{"compound": "Nb5Si3B(0001) surface", "space_group": "P63/mcm", "method": "DFT-r2SCAN", "surface energy σ [J m-2]": 2.43}
{"compound": "TmZnAsO(101) surface", "space_group": "P4/nmm", "method": "DFT-r2SCAN", "surface energy σ [J m-2]": 0.97}
{"compound": "Li3SbO4", "space_group": "P2/c", "system": "(100) surface", "method": "DFT-r2SCAN", "surface energy σ [J m-2]": 0.82}
{"compound": "MgAg3Sn(10-1) surface", "space_group": "P21/m", "method": "DFT-r2SCAN", "surface energy σ [J m-2]": 0.70}
{"compound": "ordered AgInTe0.5S1.5(11-1) surface", "space_group": "C2", "method": "r²SCAN+rVV10", "surface energy σ [J m-2]": 0.49}
{"compound": "Ca3LaIn4", "space_group": "R-3m", "system": "(01-15) surface", "method": "r²SCAN+rVV10", "remark": "perhaps lowered by a distortion", "surface energy σ [J m-2]": 0.92}
{"compound": "NbCuGe", "space_group": "Pnma", "system": "(112) surface", "method": "DFT-r2SCAN", "surface energy σ [J m-2]": 1.71}
{"compound": "CoPtSn4(201) surface", "space_group": "P4/mmm", "system": "without spin polarization", "method": "DFT-r2SCAN", "surface energy σ [J m-2]": 0.79}
{"compound": "MoZn7(110) surface", "space_group": "Fm-3m", "method": "DFT-r2SCAN", "surface energy σ [J m-2]": 1.36}
{"compound": "Zr5Sn2C3", "space_group": "R-3m", "system": "(01-12) surface", "method": "DFT-r2SCAN", "surface energy σ [J m-2]": 1.69}
{"compound": "In2GaAs3(112) surface", "space_group": "I-4m2", "method": "DFT-r2SCAN", "surface energy σ [J m-2]": 0.75}
{"compound": "LiMgAg4(11-2) surface", "space_group": "C2/m", "method": "DFT-r2SCAN", "surface energy σ [J m-2]": 0.82}
{"compound": "HfTi3N(11-1) surface", "space_group": "Pm", "method": "DFT-r2SCAN", "surface energy σ [J m-2]": 2.07}
{"compound": "Cs2AgNbTe4(013) surface", "space_group": "Fddd", "method": "r²SCAN+rVV10", "surface energy σ [J m-2]": 0.24}
{"compound": "GaSiO3(10-10) surface", "space_group": "P-31m", "method": "DFT-r2SCAN", "surface energy σ [J m-2]": 1.36}
{"compound": "CsTlTe5(010) surface", "space_group": "Cmcm", "method": "r²SCAN+rVV10", "surface energy σ [J m-2]": 0.21}
{"compound": "MgHgO2", "space_group": "R-3m", "system": "(01-12) surface", "method": "DFT-r2SCAN", "surface energy σ [J m-2]": 0.51}
{"compound": "Mg6TiO8", "space_group": "Fm-3m", "system": "(210) surface", "method": "r²SCAN+rVV10", "surface energy σ [J m-2]": 1.89}
{"compound": "Mn2Au5(001) surface", "space_group": "C2/m", "method": "DFT-r2SCAN", "surface energy σ [J m-2]": 1.32}
{"compound": "Sc5SiTe5(101) surface", "space_group": "C2/m", "method": "r²SCAN+rVV10", "surface energy σ [J m-2]": 0.64}
{"compound": "Zr2Se3(131) surface", "space_group": "C2/m", "method": "DFT-r2SCAN", "surface energy σ [J m-2]": 0.55}
{"compound": "ordered In0.5Ga0.5As0.5P0.5(01-18) surface", "space_group": "R3m", "method": "DFT-r2SCAN", "surface energy σ [J m-2]": 0.61}
{"compound": "ordered ScSe0.75S0.25(201) surface", "space_group": "Cmmm", "method": "DFT-r2SCAN", "surface energy σ [J m-2]": 0.54}
{"compound": "TlBiP2Se6(001) surface", "space_group": "P21/c", "method": "r²SCAN+rVV10", "surface energy σ [J m-2]": 0.26}
{"compound": "InSbSe(001) surface", "space_group": "Pm", "method": "r²SCAN+rVV10", "surface energy σ [J m-2]": 0.14}
{"compound": "SmBi3S6", "space_group": "P21/m", "system": "(201) surface", "method": "r²SCAN+rVV10", "surface energy σ [J m-2]": 0.48}
{"compound": "Bi4Te5S", "space_group": "R-3m", "system": "(10-14) surface", "method": "r²SCAN+rVV10", "surface energy σ [J m-2]": 0.52}
{"compound": "Rb3PtO4", "space_group": "I4/mmm", "system": "(112) surface", "method": "DFT-r2SCAN", "surface energy σ [J m-2]": 0.35}
{"compound": "Ba3Ag3Zn(011) surface", "space_group": "Cmcm", "method": "DFT-r2SCAN", "remark": "perhaps lowered by a distortion", "surface energy σ [J m-2]": 0.48}
{"compound": "aragonite CaCO3", "space_group": "Pnma", "system": "(210) surface", "method": "DFT-r2SCAN", "surface energy σ [J m-2]": 0.56, "experiment": "CaCO3 (R-3c): surface energy 0.23 J/m² (single crystal, 298 K)"}
{"compound": "ThSbTe(001) surface", "space_group": "P4/nmm", "method": "r²SCAN+rVV10", "surface energy σ [J m-2]": 0.52}
{"compound": "ordered PbTe0.5Se0.5(10-14) surface", "space_group": "R-3m", "method": "DFT-r2SCAN", "surface energy σ [J m-2]": 0.23}